tetragonal WGe$_2$ (I4/mmm, no. 139), +2% isotropic strain within the (001) plane; DFT (PBEsol); volume 15.4 Å³ per atom
Ga2AlPAs2 (I-4m2); OFR2; volume 21.7 Å³ per atom